{"formula": "Ca7Sn3O2", "sg": "Cmmm", "case": "(010) surface", "xc": "DFT-r2SCAN", "r²SCAN adsorption energy of H [eV]": -0.25}
{"formula": "Ti3W2MoB4", "sg": "Amm2", "case": "slab: large", "xc": "DFT-r2SCAN", "r²SCAN adsorption energy of H [eV]": -1.38, "energy of adsorption of OH (r²SCAN meta-GGA) [eV]": -2.474, "r2SCAN adsorption energy of H relative to that of OH [eV]": 1.09}
{"formula": "Cu₂Ti(001) slab", "sg": "Cmcm, No. 63", "xc": "DFT-r2SCAN", "r²SCAN adsorption energy of H [eV]": -0.647}
{"formula": "N₄YZr₄", "sg": "C2/m, No. 12", "case": "slab: large", "xc": "DFT-r2SCAN", "remark": "−1.52 eV on another face", "r²SCAN adsorption energy of H [eV]": -0.78}